Compound; Symmetry; Method; K0 [GPa]
MgHfO₃ (magnesium hafnate); R3̄, rhombohedral; MACE-MPA-0 (machine-learned potential); 143
Sr₄IrAg₃; R3̄m, rhombohedral; DFT-HSE06; 33
LaZnGe; P6₃/mmc, hexagonal; SevenNet-l3i5 (machine-learned potential); 68
PdPtAgZn; I4/mmm; PET-OMAD-S (machine-learned potential); 162
TiW₂CrN₂; P4mm, tetragonal; MACE-MPA-0 (machine-learned potential); 281
RhAgIr₆; P4/mmm, tetragonal; DFT-r2SCAN; 316
K2Pd; P6/mmm; DFT-PBEsol; 18
CuCo₃Al₂; P4/mmm, tetragonal; MACE-MPA-0 (machine-learned potential); 182
Nb₆Mo₅Ni; Immm, orthorhombic; SevenNet-0 (machine-learned potential); 220
LuHgSn₂; P4/nmm, tetragonal; DFT-PBEsol; 70
HfTaGe; I4/mmm, tetragonal; MACE-MPA-0 (machine-learned potential); 162
Na2InAlTe4; I-4; DFT-PBEsol; 20
CaPd₄In₂Sn; R3̄m, rhombohedral; PET-OMat-S (machine-learned potential); 89
Cu3BiSe4; I-42m; PET-OMat-S (machine-learned potential); 58
La₂Rh₃Cd; R3̄m, rhombohedral; PET-MAD-S 1.6 (machine-learned potential); 104
Cd2Zn4Se3Te3; P3m1; DFT-PBEsol; 52
Co2MgSi; Fm-3m; HSEsol; 204
BaAuP; I4̄m2, tetragonal; DFT-PBEsol; 67
Nb5RuGe2; P-4m2; DFT-PBEsol; 206
Mg3HgAu2; P4/mmm; DFT-r2SCAN; 76
Ga₃In₂N₄Sb; Cm, monoclinic; MACE-MPA-0 (machine-learned potential); 93
SnPtS₄; P3m1, trigonal; rev-vdW-DF2; 43
Co₅Si₆; Immm, orthorhombic; DFT-r2SCAN; 220
Li3VS3Te; R3m; SevenNet-l3i5 (machine-learned potential); 15